{"formula": "β-Si3N4(10-10) with 4.5 NH2 and 4.5 NH per nm²", "case": "band of the Si-N stretch of NH2 bonded to Si (mixed with the motion of the slab's own bonds; 3 modes per cell), 1.3 nm² cell", "xc": "rev-vdW-DF2", "remark": "such values missed their lab check in r2SCAN+rVV10", "intensity-weighted mean harmonic frequency [cm-1]": 841}
{"formula": "reaction Mo(EtCp)* + H* → Mo* + EtCpH* on Mo(110)", "case": "EtCpH: 1-ethylcyclopentadiene", "xc": "r²SCAN+rVV10//rev-vdW-DF2", "remark": "the same calculation in rev-vdW-DF2 missed its lab check; the saddle is only one stage's, and another may be higher; DFT didn't follow the whole path", "activation barrier with respect to the separately adsorbed reactants [eV]": 2.02}
{"formula": "the gas-phase reaction GaH2(NiPr2) → GaH2(NHiPr) + propene", "xc": "CCSD(T)//PBE0-D3(BJ)", "remark": "not checked against measurements", "enthalpy change of the reaction at 298 K [kJ/mol]": 63.7}
{"formula": "Al₃Ru₂", "sg": "I4/mmm, no. 139", "case": "Mg_{Al}, the 4e Al site", "xc": "RPBE + defect scattering theory", "remark": "not checked against measurements", "Tr(Δρ_0)/(3c) (c → 0) [μΩ cm per at.%]": 4.14}
{"formula": "CO₂ adsorbate on an unpassivated Si₀.₅Ge₀.₅(100) substrate, p(2×2) buckled-dimer reconstruction", "case": "coverage 0.82 per nm², intact", "xc": "r²SCAN+rVV10", "remark": "one random arrangement of the alloy", "Bader charge on the adsorbate (net, positive for electron loss) [e]": -1.11, "change in vacuum level on adsorption [eV]": 0.59}
{"formula": "a-TiO₂ with an OH site density of 4.1 sites/nm²", "case": "reaction O-H* + Hf(MeCp)2Me(OMe) → O-Hf(MeCp)2Me* + MeOH (Hf(MeCp)2Me(OMe) = methoxo(methyl)bis(methylcyclopentadienyl)hafnium), 1.46 nm² cell", "xc": "r²SCAN+rVV10", "remark": "one patch of a glass that a learned potential made", "length of the new Hf-O bond in the product [Å]": 2.00}
{"formula": "clean α-Al₂O₃(0001) surface", "case": "surface Al atom (bonded to 3 O, and to N of the adsorbate; 0.3 Å above the adsorbate-free surface's top heavy atom) beside intact adsorbed NMe3, coverage 0.73 per nm²", "xc": "PBEsol ΔSCF on r²SCAN+rVV10 geometries", "Al 2p3/2 relative binding energy (substrate line set to zero) [eV]": -0.45}
{"formula": "bare RuAl(110)", "case": "reacted GaCl3 (split into ClGa (on Ru) and 2 × Cl (on Al and Ru)), coverage 1.00 per nm²", "xc": "r²SCAN on r²SCAN+rVV10 geometries", "remark": "other products may be lower", "work function after adsorption [eV]": 5.33}